Computed values

HISS predicts that a Si dangling bond (backed by two Si and one Ge, a centre of the Pb family) with Sb in place of the Si near the interface of SiO$_2$/Si$_{0.75}$Ge$_{0.25}$(001) strained to Si (z = 0.9 Å into Si$_{0.75}$Ge$_{0.25}$, with z = 0 at interface 1) (remark: one site in one model; shallow levels aren't counted) has a stable charge state across the Si$_{0.75}$Ge$_{0.25}$ band gap of 0.00 e.

TASK gives interstitial oxygen close to the interface of a HfO$_2$/SiO$_2$ bilayer on (001)-oriented Si$_{0.75}$Ge$_{0.25}$ biaxially strained to the Si lattice constant (6.6 Å into the Si0.75Ge0.25 from interface 4, the lower (001) face of Si0.75Ge0.25 against SiO2, bonded to 2 Si at charge 0) (remark: one site in one model; shallow levels aren't counted) a stable charge state across the Si$_{0.75}$Ge$_{0.25}$ band gap of 0.00 e.